Simulation summary

r²SCAN predicts that Zr6GaC4 (space group Cmcm) has a formation energy of -0.92 eV per atom.